DFT results

compound, space group, case, experiment, method, result
ordered Hf0.25Ti0.75N, Pm-3m, -, -, r²SCAN, density 7.76 g/cm³; energy above competing phases 38 meV/atom; cohesive energy 6.86 eV/atom; states at Fermi level 0.41 per eV per atom
TlCdAsSe3, Pmn21, temperature: 300, -, r2SCAN+rVV10, lattice thermal conductivity in its best direction at 300 K by the Boltzmann equation in r2SCAN 0.44 W/(m K); mean lattice thermal conductivity with one isotope of each element at 300 K by the Boltzmann equation in r2SCAN 0.42 W/(m K); share of the heat-carrying phonons' scattering that is by four-phonon collisions at 300 K by the Boltzmann equation in r2SCAN 15.5 %; free path beyond which half of the heat is carried at 300 K by the Boltzmann equation in r2SCAN 19.1 nm; lattice thermal conductivity along a at 300 K by the Boltzmann equation in r2SCAN 0.44 W/(m K); lattice thermal conductivity along b at 300 K by the Boltzmann equation in r2SCAN 0.37 W/(m K)
MoSe2, P-6m2, -, MoSe2 (P63/mmc): bulk modulus 45.7 GPa, r2SCAN+rVV10, bulk modulus 50 GPa
Nb2Ti2InPbBa2O12, P-4m2, -, -, r²SCAN, net magnetic moment 0.00 μB per atom
Be3Pd2Zr, P6/mmm, spin-orbit: if heavy, -, r²SCAN, "phonon-limited resistivity at 300 K along the best direction in r2SCAN, with any correction for spin-orbit coupling 19.68 μΩ cm; ratio of the highest to the lowest resistivity by direction in r2SCAN, with any correction for spin-orbit coupling 4.16; phonon-limited resistivity at 77 K by Ziman's formula 5.63 μΩ cm; rise of the phonon-limited resistivity with temperature at 300 K in r2SCAN, with any correction for spin-orbit coupling 0.379 % per K; Drude lifetime of the electrons at 300 K in r2SCAN, with any correction for spin-orbit coupling 4.7 fs; plasma energy in r2SCAN, with any correction for spin-orbit coupling 5.11 eV"
POF3, P-3m1, -, -, r2SCAN+rVV10, shear modulus 5 GPa; Young's modulus 14 GPa
BeZnS2, I-42d, "temperature: 300, grain: 20, mass of: Be, mass: 65.4", -, "Boltzmann equation in r2SCAN, with Be's mass set to 65.4", "share of the lattice thermal conductivity that is tunnelling between modes at 300 K by the Boltzmann equation in r2SCAN, with one element's mass changed 0.72 %; share of the heat-carrying phonons' scattering that is by four-phonon collisions at 300 K by the Boltzmann equation in r2SCAN, with one element's mass changed 10.0 %; free path beyond which half of the heat is carried at 300 K by the Boltzmann equation in r2SCAN, with one element's mass changed 267.8 nm; lattice thermal conductivity along a at 300 K by the Boltzmann equation in r2SCAN, with one element's mass changed 29.91 W/(m K); lattice thermal conductivity along b at 300 K by the Boltzmann equation in r2SCAN, with one element's mass changed 29.91 W/(m K); lattice thermal conductivity along c at 300 K by the Boltzmann equation in r2SCAN, with one element's mass changed 28.78 W/(m K)"
Y3Pd7Au2, Cmmm, -, -, r2SCAN+rVV10, shear modulus 66 GPa; Young's modulus 172 GPa
L10 CuNi, P4/mmm, -, -, r²SCAN, density 9.32 g/cm³; energy above competing phases 80 meV/atom; cohesive energy 4.19 eV/atom; states at Fermi level 0.92 per eV per atom
CuFeSc2, Fm-3m, (110) face, -, r²SCAN, work function 3.73 eV
MgCa4S5, Immm, -, -, r²SCAN, bulk modulus 64 GPa
ZrLiSe2, I4_1/amd, (001) face, -, GGA-PBEsol, work function 3.85 eV